DFT results

crystal, symmetry, system, functional, remark, result
MoSi₂, I4/mmm, "H bound to the Mo vacancy, H coordination: 1 Si, incl. E_f(V_Mo) vs. elemental Mo, H source: H₂ gas", r2SCAN, not checked against measurements; vacancy energies converge slowly with the cell's size in this crystal, energy of solution ΔE_sol (ZPE not included) 4.57 eV; E_sol (with ZPE) 4.61 eV
the gas-phase ligand exchange TaHF4 + AlH3 → TaH2F3 + AlH2F, -, -, collision-limit rate theory on r2SCAN-D4//ωB97X-D3(BJ), "not checked against measurements; no saddle was found, and the real rate may be far lower; the pair may be trapped as a complex", log10 of an upper limit on the rate constant (cm³ molecule⁻¹ s⁻¹) at 100 °C in the high-pressure limit -9.6; log10 of an upper limit on the rate constant (cm³ molecule⁻¹ s⁻¹) at 200 °C in the high-pressure limit -9.5; log10 of an upper limit on the rate constant (cm³ molecule⁻¹ s⁻¹) at 300 °C in the high-pressure limit -9.5; log10 of an upper limit on the rate constant (cm³ molecule⁻¹ s⁻¹) at 400 °C in the high-pressure limit -9.4
(001)-oriented anatase TiO₂ after surface hydroxylation (4.7 × 10¹⁴ terminal OH groups/cm²), -, "Cl atom (bonded to Mo; accepting an H bond from O; one of 4 alike) of intact adsorbed MoOCl4, areal coverage of 0.78 per square nanometer", PBEsol ΔSCF on r2SCAN+rVV10 geometries, "its lab check passed, but had no case like this; the real surface's full reconstruction is left out", "Cl 2p3/2 core-level binding energy (CLBE, from the surface's pre-adsorption vacuum level, aligned to one measured peak) 204.40 eV"
interstitial O atom just below the stepped (211) surface of iridium, -, "11 O* per cell, areal density 15.1 nm⁻², weakest-binding one moved to its minimum-energy site in the first 2.15 Å under the surface, other O* staying adsorbed", RPBE on rescaled rev-vdW-DF2 geometries, the same calculation in rev-vdW-DF2 missed its lab check on pure metals, energy with respect to surface-adsorbed O -0.03 eV
2H-MoTe2 (P63/mmc) with I on 6.25% of the Te sites (1.6×10²¹ cm⁻³), -, "bulk layered crystal, periodic array of neutral dopants, at the undoped r2SCAN+rVV10 lattice, site symmetry 3m, no spin-orbit coupling", HSE06 on r2SCAN+rVV10 geometries, "not checked against measurements; another form is close in energy, and other methods may prefer it; its carriers are neither clearly free nor bound", K electron valley energy relative to the conduction band bottom in the undoped host 0.175 eV; energy separation of the K valence valley below the VBM in the pristine host 0.054 eV; change on doping of the energy by which the K valence valley sits below E_V -0.179 eV
θ-Al2O3, C2/m, "interstitial H, charge +1, Cs symmetry, local vibrational mode: the highest of 2, mainly a stretch of O-H", r2SCAN, -, deuterium isotopic shift Δν in the harmonic approximation (D substituted for the defect H) -981.5 cm^-1; harmonic frequency ratio r = ω(H)/ω(D) for deuterium substitution of the defect's hydrogen 1.376; ¹⁶O → ¹⁸O isotope shift of the harmonic frequency for an O atom 0.97 Å from the defect H atom -10.9 cm^-1
amorphous In-Ga-Zn-O (In:Ga:Zn = 1:2:1), -, "O atom (bonded to 1 In, 2 Ga and 1 Zn at 1.90 to 2.23 Å), quenched structure 5, no defects", HSE06 on r2SCAN geometries, such values missed their lab check; a learned potential made the glass, ¹⁷O NMR quadrupolar coupling parameter C_Q 2.31 MHz
NbSi₂, P6₂22, Au_Si, PBEsol on r2SCAN geometries, not checked against measurements, dissolution energy of Au with elemental bulk Au and Si as reference states 1.75 eV
"aqueous Sn(OH)₃-OSn(OH)₃ + H₃PO₄ reaction (Sn–O cleavage, SnO₂ cluster model)", -, "no further explicit waters, etchant at 1 mol/L, a path on which the metal first binds the new group", LC-ωPBE-D3(BJ)/SMD//B3LYP-D4, "this method missed its lab check; the metal has fewer neighbors than in many solids, so may react far more easily than its film; the metal may hold too few waters; ωB97M-V's barriers on metals are below measured ones; forms with a further bridge, which can be much lower, were left out", "overall free-energy barrier ΔG‡ (25 °C, largest climb from the reactants or any earlier minimum) 47.8 kJ mol⁻¹; log₁₀(k_TST/s⁻¹) per bond (25 °C, [etchant] = 1 M) 4.4"
dissociation step *CCHCHCHCCHCHC → *CHCHCCHCHCHC + *C on the (111) facet of Pt, -, -, harmonic transition-state theory on r2SCAN+rVV10//rev-vdW-DF2, the same calculation in rev-vdW-DF2 missed its lab check on barriers, "log10 of the forward rate constant in s⁻¹ at 200 °C -1.4; log10 of the forward rate constant in s⁻¹ at 300 °C 1.0; log10 of the forward rate constant in s⁻¹ at 400 °C 2.8; log10(k_rev/s⁻¹) at 300 °C, per site at unit coverages -2.6"
"unsupported orthorhombic GeO₂(001) film (α-PbO₂ type, Pbcn, 6 cation layers)", -, "indexed with a = 4.3 Å, b = 5.3 Å, c = 4.8 Å, (2×1) slab, each surface with 2 adsorbed H₂O per 46 Å²", r2SCAN+rVV10, not checked against measurements; sensitive to the arrangement of H; the k-mesh can miss a band edge, average bulk-based EA of the two surfaces 4.84 eV
h-BN, P63/mmc, "Al on B's site next to Be on B's site, at the measured lattice, charge -1", r2SCAN, such values missed their lab check, "nitrogen 1s initial-state core-level shift (CLS) in binding energy with respect to the pristine crystal, for the one atom with the lower value among 2 inequivalent types 2.8 Å from the center of the defect -0.95 eV; initial-state N 1s core-level binding energy shift relative to the pristine crystal for an atom 2.8 Å from the defect center (higher value of 2 inequivalent site types at that distance) -0.68 eV; N 1s binding energy shift relative to defect-free bulk in the initial-state approximation (single atom 3.2 Å from the defect centre) -1.08 eV"